Calculated properties

[r2SCAN+D4] Ag1 Li1 O4 Sr2 (#123): V/N = 13.7 Å³ per atom
[HSE06] Hg1 S2 Zn1 (#33): largest Zn–ligand distance in the first coordination shell = 2.359 Å
[MACE-MPA-0 (machine-learned potential)] Lu1 O1 P1 Zn1 (#166), -2.4% uniaxial strain along [1-100]: V/N = 15.8 Å³ per atom
[HSE06] Ni3 V2 (#139): ΔEf = -0.06 eV/atom
[PBEsol] V2H (C222), on the lattice of Ta2H: λep = 0.745, electronic mean free path at room temperature = 2.081 nm
[r2SCAN] InAl3PAs3 (Pmm2), -2% uniaxial strain along [010]: strain-induced change in total energy = 3.373 meV atom⁻¹, uniaxial stress (tension positive) = -2.316 GPa
[HISS] In3 S1 Se1 (#10): computed VBM–CBM gap = 0.00 eV
[HSE06] Br6 Ni1 Sr1 (#166) (remark: doubtful: it relaxed to a cell whose proportions differ from the given one's by over 8%): computed VBM–CBM gap = 0.97 eV